Within ωB97M-V//ωB97X-D3(BJ), dissociative ionization of gaseous HfFCl<sub>2</sub> into HfCl<sub>2</sub> + F⁺ + 2 e⁻ by electron impact (remark: not checked against measurements) is found to have a thermochemical onset at 0 K of 24.07 eV.

the aqueous cleavage of the Ga-P bond of Ga(OH)2(H2O)-PH2 (a cluster model of GaP) by OH⁻ (4 further explicit waters, etchant at 1 mol/L, hydrolysis) was studied in ωB97M-V/C-PCM//B3LYP-D4 (remark: this method missed its lab check; the vibrations don't confirm a saddle; the metal has fewer neighbors than in many solids, so may react far more easily than its film; the metal may hold too few waters; ωB97M-V's barriers on metals are below measured ones), where its activation free energy at 25 °C (largest rise from the reactants or any earlier minimum) equals 94.4 kJ/mol and its log10 of the per-bond transition state theory rate in s⁻¹ at 25 °C in 1 M etchant equals -3.7.

The etch reaction ZrF4(s) + Htfac(g) → ZrF3(tfac)(g) + HF(g) (tfac = trifluoroacetylacetonate) of bulk ZrF<sub>4</sub> crystal in C2/c was studied in ωB97M-V//r2SCAN+rVV10 (remark: only r2SCAN+rVV10 has a lab check's verdict), where its overall reaction energy, normalized per atom removed equals 2.42 eV.

Within CCSD(T) with measured sublimation enthalpies and rev-vdW-DF2's formation energy of the solid, the reaction IrH(PF3)4(g) + 1/2 Si2H6(g) → IrSi(s) + 4 PF3(g) + 2 H2(g) is found to have a reaction enthalpy at 298 K of 0.88 eV.